Crystal; Space group; Case; Method; Lowest of the three local vibrational mode energies of H (host atoms fixed) [meV]; Second-lowest of the three local vibrational mode energies of H (host atoms fixed) [meV]; Highest of the three localised-mode energies of hydrogen (frozen host) [meV]
TaN; No. 189; H_i, ground-state configuration, H adjacent to 4 Ta and 6 N; r²SCAN; 145; 150; 185
TiSi2; No. 70; H_i, ground-state configuration, H adjacent to 2 Si and 2 Ti; r²SCAN; 101; 130; 181
Ti2CN; I41/amd; H trapped at a vacancy of Ti, H next to 1 C; r²SCAN; 56; 69; 354